* silicon in No. 227, substitutional Ta on the Si site at the core of a vacancy-type Frank partial, Burgers vector 1/3⟨111⟩, line along ⟨110⟩, fault plane (111), core structure: 5/7 ring, with every atom fourfold, one defect per 15.4 Å of line: HSE06 on r2SCAN geometries (remark: the same calculation in r2SCAN missed its lab check) dislocation binding energy for a Fermi level 0.17 eV above the valence band maximum, positive if attractive 2.21 eV, dislocation binding energy for a Fermi level 0.92 eV above the valence band maximum, positive if attractive 2.13 eV
* silicon carbide in No. 186, V substituting for Si at the Si core of an intrinsic (vacancy-type) Frank partial, 4H polytype, b = 1/4[0001], ξ along ⟨11-20⟩, faulted (0001) plane, lowest-energy core among those searched, 12.3 Å line length per defect: r2SCAN (remark: this method missed its lab check in Si) dislocation binding energy for a Fermi level 0.57 eV above the valence band maximum, positive if attractive 1.15 eV, dislocation binding energy for a Fermi level 1.74 eV above the valence band maximum, positive if attractive 1.38 eV